Calculated properties

Compound, Symmetry, Method, Result
CuCr(PO4)2, #11, r²SCAN+U, hole effective mass along the b axis 1.1 m₀; mh* along a 4.2 m₀
WSe6AtCl6, P-1, r²SCAN+rVV10, effective mass of holes at an angle of 19° to [110] 2.9 m₀; effective mass of holes at an angle of 14° to [1−10] 18 m₀
Ag2MnSiSe4, #121, r²SCAN+rVV10, effective hole mass parallel to the ab plane 1.2 m₀; hole effective mass along [001] 4.0 m₀
C13H20BrNO2, P-1, r²SCAN+rVV10, effective mass of holes at an angle of 5° to [1−10] 4.0 m₀; mh at 4° to [001] 26 m₀
C7H6K3N3O4PbS3, #11, r²SCAN+rVV10, effective mass of holes in the [101] direction 3.0 m₀; hole effective mass along the b axis 3.2 m₀
Ba3RhO6, #12, r2SCAN, hole eff. mass (5° from bc-plane normal) 2.3 m₀; mh at 5° to [001] 2.7 m₀; hole effective mass along the b axis 3.6 m₀
NH4Y(C2O4)(SO4)·H2O, #14, r²SCAN+rVV10, hole band mass in a direction inclined at 4° to [100] 7.0 m₀; hole effective mass along the b axis 45 m₀
AgAuS, #11, r²SCAN+rVV10, hole effective mass perpendicular to the ab plane 0.13 m₀; mh* along a 0.81 m₀; hole effective mass along the b axis 1.2 m₀
Cs2RbUSe4, P2/m, r²SCAN+rVV10, hole effective mass along the b axis 0.97 m₀; mh at 15° to [001] 0.99 m₀; hole eff. mass (15° from bc-plane normal) 1.7 m₀
Bi2SnO5, #62, r2SCAN, hole effective mass along the b axis 1.4 m₀; mh* along a 3.9 m₀; hole effective mass along [001] 32 m₀
BaCa5Te6, #12, r²SCAN+rVV10, effective mass of holes in the [101] direction 0.59 m₀; hole effective mass along the b axis 0.63 m₀; effective mass of holes in the [10−1] direction 0.65 m₀
RbAgPbCl6, #149, r²SCAN+rVV10, effective hole mass parallel to the ab plane 13 m₀; hole effective mass along [001] 28 m₀
Rb2SrUTe4, P2/m, r²SCAN+rVV10, hole effective mass along the b axis 0.40 m₀; hole eff. mass (6° from bc-plane normal) 4.7 m₀; mh at 6° to [001] 14 m₀
TlAc(PO4)2, #148, r2SCAN, effective hole mass parallel to the ab plane 2.9 m₀; hole effective mass along [001] 6.2 m₀
Sr2PbCl6, #136, r²SCAN+rVV10, effective hole mass parallel to the ab plane 1.5 m₀
GeSe, Cmcm, r²SCAN+rVV10, hole effective mass along [001] 0.081 m₀; mh* along a 0.092 m₀; hole effective mass along the b axis 1.0 m₀
C24H28Co2, #2, r²SCAN+rVV10, effective mass of holes at an angle of 11° to [10−1] 8.8 m₀
Cs2TlCd2F7, #139, r2SCAN, effective hole mass parallel to the ab plane 1.5 m₀
Li2CrSnF6, #1, r²SCAN+U, hole band mass in a direction inclined at 10° to [100] 25 m₀
Mo4O11, #7, r²SCAN+U, hole effective mass along the b axis 0.87 m₀; mh* along a 1.3 m₀
anti-PbCl2-type Cs2Se, -, r²SCAN+rVV10, hole effective mass along the b axis 1.8 m₀; hole effective mass along [001] 2.0 m₀; mh* along a 4.2 m₀
InGaTe3, #14, r²SCAN+rVV10, hole eff. mass (9° from bc-plane normal) 0.36 m₀; mh at 9° to [001] 1.4 m₀; hole effective mass along the b axis 1.5 m₀
α-Na3AlH6, -, r2SCAN, mh at 4° to [001] 1.2 m₀; hole effective mass along the b axis 2.3 m₀; hole eff. mass (4° from bc-plane normal) 4.5 m₀
Ba2CaCuSb2F14, #15, r2SCAN, hole effective mass along the b axis 3.6 m₀; hole band mass in a direction inclined at 2° to [100] 9.7 m₀
TlAuSe, Pmma, r²SCAN+rVV10, hole effective mass along the b axis 0.33 m₀; hole effective mass along [001] 0.43 m₀; mh* along a 1.3 m₀
AgSbSe2F6, C2/c, r2SCAN, hole effective mass along [001] 3.1 m₀
ThMo6S8, #148, r2SCAN, effective hole mass parallel to the ab plane 3.1 m₀; hole effective mass along [001] 0.92 m₀
FeO(SO4), #15, r²SCAN+U, hole eff. mass (11° from bc-plane normal) 6.1 m₀; mh at 11° to [001] 13 m₀; hole effective mass along the b axis 19 m₀
MgZrN2, #62, r2SCAN, hole effective mass along the b axis 0.22 m₀; hole effective mass along [001] 1.3 m₀; mh* along a 1.4 m₀
Cu3P11, #8, r2SCAN, mh at 13° to [001] 0.25 m₀; hole effective mass along the b axis 0.66 m₀; hole eff. mass (13° from bc-plane normal) 1.4 m₀
MgTi4(PO4)6, R-3, r2SCAN, effective hole mass parallel to the ab plane 1.5 m₀; hole effective mass along [001] 20 m₀
Na6MnO4, #186, r²SCAN+U, effective hole mass parallel to the ab plane 20 m₀; hole effective mass along [001] 28 m₀